Calculated properties

formula	space group	system	method	calculated band-gap energy [eV]	measured
AuSn (001)	Pnma	8.3 Å thick film	HSE06	0.00	bulk AuSn (B8_1, P63/mmc): band gap = 0 eV (a metal, no gap)